Calculated properties

We ran r2SCAN0 on C22H12S2 (P1) and found that its calculated band gap is 2.48 eV.
We ran HSEsol on Al4 N6 Sc1 Y1 (Pm) and found that its calculated band gap is 2.38 eV.
We ran PBEsol+DMFT on ZrCo2Al (P4/mmm) (P4/mmm order with 33% unlike pairs) and found that its calculated band gap is 0.00 eV.
When Ge2 Si3 Ti5 (P2/m) is calculated with r2SCAN, the calculated band gap is 0.00 eV.
When Hf1 Pt2 (I4/mmm) is calculated with HSE06, the calculated band gap is 0.00 eV.
When Ba4SnGe3O12 (P1) (+2% biaxial strain in the (001) plane) is calculated with r2SCAN0, the calculated band gap is 5.73 eV.
When P2 Sn1 Zn1 (Aem2) is calculated with PBEsol, the calculated band gap is 0.47 eV. As measured, P2 Sn1 Zn1 (chalcopyrite, I-42d) has a band gap of 1.45 eV (300 K, direct, undoped).
When C2H6Cd (P21/c) (at p = 0.5 GPa) is calculated with M08-SO, the calculated band gap is 6.81 eV.
When C6H8N2 (P21/c) (at p = 4.5 GPa) is calculated with DSH, the calculated band gap is 5.16 eV.
When Cd6 S2 Se5 Zn1 (R3m) ((0001) in-plane biaxial strain of -1.2%) is calculated with HSE06, the calculated band gap is 1.59 eV.
We ran optB86b-vdW on SiTe2 (Pa-3) and found that its calculated band gap is 0.00 eV.
When C4H3BrN2 (P21/c) (at p = 1 GPa) is calculated with DD-r2SCANH, the calculated band gap is 5.83 eV.
We ran HISS on Ag2 Cu2 Pd5 Sn3 (Imm2) (+2.4% strain applied along the [001] axis) and found that its calculated band gap is 0.00 eV.
We ran DD-RSH-CAM on Mo1 O4 Zn2 (C2/c) (remark: doubtful: the cell may not be fully relaxed) and found that its calculated band gap is 1.11 eV.
We ran HSE06 on Sc2 Se5 Sr2 (Ima2) and found that its calculated band gap is 2.23 eV.
When Au5 Zn3 (P4/mmm) (at p = 5 GPa) is calculated with HSE06, the calculated band gap is 0.00 eV.